Simulation summary

crystal & system & method & remark & result \\
\hline
amorphous In-Ga-O with In:Ga = 1:1 & Ga atom (bonded to 5 O; 3.42 Å from the defect) at an O vacancy holding two H (charge 0; as two H on metals; the missing O was bonded to 2 In and 2 Ga; nearest metals Ga at 2.2 Å, Ga at 2.2 Å, In at 2.3 Å, In at 2.8 Å and In at 3.4 Å) & HSE06 on r²SCAN geometries & such values missed their lab check; a learned potential made the glass & quadrupole coupling C_Q of ⁷¹Ga -15.5 MHz \\
O at an interstitial site in amorphous In-Ga-Zn oxide (In:Ga:Zn = 1:1:2 at. ratio) & where, in charge state 0, a peroxide bond joins an O lying 1.97 and 2.05 Å from two Ga atoms to an O lying 1.92 Å from Ga and 1.95 Å from Zn & DD-PBE0 & a learned potential made the glass; not checked against measurements, and a related check on crystals missed; a single hole may be bound too weakly; one site in one model; includes a lasting rearrangement of the glass; a lower form of another sort isn't counted & transition level below conduction band (-1/-2) 1.90 eV; transition level above valence band (-1/-2) 1.60 eV \\
the reaction Ru(cyclo[CH2CHCHCHCHCH])* → Ru* + cyclo[CH2CHCHCHCHCH]* on Ru(0001) precovered with 3.9 CO per nm² & 1.02 nm² cell & harmonic transition-state theory on rev-vdW-DF2 & this method missed its lab check on clean surfaces' barriers; DFT didn't follow the whole path & log10 of the forward rate constant in s⁻¹ (200 °C) 4.1; log10 of the forward rate constant in s⁻¹ (300 °C) 5.4; log10 of the forward rate constant in s⁻¹ (400 °C) 6.3; log10 of the backward rate constant in s⁻¹ (300 °C, per site at unit coverages) 1.7 \\
Si–O bond cleavage in Si(GeH$_{3}$)$_{3}$-OH (a cluster model of SiGe) by HF in aqueous solution & 3 additional explicit H₂O, etchant at 1 mol L⁻¹, associative reaction path & r²SCAN-D4/SMD//B3LYP-D4 & this method missed its lab check & Gibbs energy barrier at 25 °C (largest rise from the reactants or any minimum reached first) 54.8 kJ/mol; log10 of the Eyring rate per bond in s⁻¹ (25 °C, 1 mol/L of etchant) 3.2 \\
2H-MoS2 (P63/mmc) with O on 1% of the S sites (3.7×10²⁰ cm⁻³) & bulk layered crystal, periodic array of neutral dopants, at the undoped r2SCAN+rVV10 lattice, no spin-orbit coupling & LAK on r²SCAN+rVV10 geometries & not checked against measurements & number of free carriers per dopant in the host's bands 0.00 \\
CH$_{3}$O(ads) on CH$_{2}$CHCH$_{2}$-precovered Mo(321) with a CH$_{2}$CHCH$_{2}$ areal density of 2.7 × 10^14 cm⁻² & surface cell area 1.11 nm² & RPBE//rev-vdW-DF2 & the same calculation in rev-vdW-DF2 missed its lab check on clean surfaces; the layer rearranges into a higher form than its reference, and a lower one may exist & formation energy (against CH4(g), H2O(g) and H2(g)) 0.49 eV; change in adsorption energy from the clean surface (positive if weaker) 0.66 eV \\
W_6 on hydroxylated m-HfO$_{2}$(-111) (2.3 terminal and 2.3 bridging OH groups per nm²) & unreacted with the surface & rev-vdW-DF2 & the same calculation in r2SCAN+rVV10 missed its lab check; rests on an intact structure that is metastable against reacting with the surface; a lower structure may have been missed; the program warned about an electronic state; the flat form isn't level & energy of the heaped or upright form less the flat-lying form -2.79 eV \\
(101) surface of α-cristobalite SiO$_{2}$ with 4.9 Q³ silanols per nm² & reaction O-H* + SiCl4 + NH3 → O-SiCl3* + NH3·HCl (first ligand exchange), 1.63 nm² supercell & HSE06-D3(BJ)//r²SCAN+rVV10 with a CCSD(T) cluster correction & not checked against measurements & co-adsorption energy of both molecules before reaction (negative if bound) -1.15 eV; reaction energy (from the separated reactants to the adsorbed products, before desorption) -2.15 eV \\
gaseous hafnium tetraiodide (HfI4) & I atom (bonded to Hf; one of 4 alike), free molecule & all-electron r²SCAN ΔSCF on r²SCAN+rVV10 geometries & its lab check passed, but lacked some of these elements & core-level I 3d5/2 binding-energy shift (relative to I bonded to H in gaseous HI) -1.15 eV \\
Sc(OH)F(H$_{2}$O)–OSc(OH)$_{2}$(H$_{2}$O) + H2O (aqueous Sc–O cleavage, Sc$_{2}$O$_{3}$ cluster model) & 3 extra explicit H2O, pure water, hydrolysis reaction & ωB97M-V/SMD//B3LYP-D4 & this method missed its lab check; the change with temperature is unreliable; the metal has fewer neighbors than in many solids, so may react far more easily than its film; the metal may hold too few waters; ωB97M-V's barriers on metals are below measured ones; forms with a further bridge, which can be much lower, were left out & log10 of the Eyring rate per bond in s⁻¹ (80 °C, in pure water) 6.2 \\
monolayer boron phosphide on a polar monolayer of α-In2Se3-type Ga2Se3 & 2×2 on √3×√3 cells, rotated by 30°, the polar layer strained to fit, the polar layer's dipole towards boron phosphide, which lies on its fourfold side & rev-vdW-DF2 with spin-orbit coupling & not checked against measurements & valence band maximum relative to the vacuum above (at 0.35 of the way from Γ to K in the supercell's folded zone) -4.702 eV; share of the valence band maximum on layer 1 from the bottom 100 %; share of the valence band maximum on layer 2 from the bottom 0.00 %; conduction band minimum relative to the vacuum above (at K in the supercell's folded zone) -4.418 eV; share of the conduction band minimum on layer 1 from the bottom 5 %; share of the conduction band minimum on layer 2 from the bottom 95 % \\
amorphous Ru$_{35}$Nb$_{65}$ (a-Ru$_{35}$Nb$_{65}$) & liquid-quenched & r²SCAN on PBEsol geometries & not fully relaxed; a learned potential made the glass & density of states at the Fermi level 0.88 states/(eV atom) \\